Ba3CaW2O6F8 (space group P1) by DFT (PBEsol) → E_form -3.20 eV per atom
CdPb2SnTe3S (space group Pm) by PET-MAD-S 1.6 (machine-learned potential) → E_form -0.47 eV per atom
tetragonal Co3NiHf8 (space group No. 123) by DFT (r2SCAN) → E_form -0.26 eV per atom
trigonal CrNb3Ti2N6 (space group No. 156) by DFT (r2SCAN) → E_form -1.33 eV per atom
monoclinic MnBGe (space group No. 11) by DFT (PBEsol) → E_form -0.17 eV per atom
tetragonal TaSrO3 (space group No. 140) by DFT (PBEsol) → E_form -2.97 eV per atom
cubic PdMo (space group No. 221) by optB88-vdW (remark: doubtful: it includes the strain energy of another functional's geometry) → E_form 0.46 eV per atom
tetragonal Sn2AlNi9 (space group No. 123) by N12 → E_form -0.37 eV per atom